First-principles data

tetragonal indium aluminum antimonide In$_{4}$AlSb$_{5}$ in I$\bar{4}$m2, tetragonal by vdW-DF2 (remark: without LO-TO splitting) -> top optical phonon 268 cm-1
BeZnS2 in Pmc21 by PBEsol -> bulk modulus 87 GPa